Calculated properties

Calculations on Ce1 In4 (Imma) with PBE yield a formation energy from the elements of -0.30 eV per atom.

Calculations on Ba2Co2O5 (Cc) with HSE06 yield an electronic band gap at the HSE06 level of 3.34 eV.

Calculations on MnScTiO4 (C2/c) with r2SCAN+U yield an E_hull (compound itself excluded from the hull) of 22 meV/atom.

With r²SCAN, we obtain for Mg1 Ni1 P1 (Pnma) a mass density of 4.70 g/cc, a cohesive energy of the solid of 3.90 eV per atom and a DOS(E_F) of 0.42 per eV per atom.

With PBE, we obtain for Si2H3 (Cmce) an atomic volume of 17.7 Å³/atom.

Calculations on As8 Cl2 S9 (P1) with r2SCAN+rVV10 yield a formation energy from the elements of -0.15 eV per atom.

Calculations on F2 O3 S2 (P-1) with r2SCAN+D4 yield a formation energy from the elements of -1.37 eV per atom.

Calculations on Ca1 Cu3 O4 (Cmmm) with HSE06 yield a calculated minimum vertical gap between the valence and conduction bands of 3.37 eV.